DFT results

orthorhombic Ru₂CdAl₃ (Cmmm) was studied in SevenNet-l3i5 (machine-learned potential) (remark: doubtful: the cell is unstable against strain in DFT), where its shear modulus (Hill average) equals 27.29 GPa, its Young's modulus (Hill average) equals 77.16 GPa, its Poisson's ratio (Hill average) equals 0.414, its longitudinal speed of sound in a polycrystal equals 5.000 km/s, its transverse speed of sound in a polycrystal equals 1.917 km/s and its elastic Debye temperature equals 264.0 K.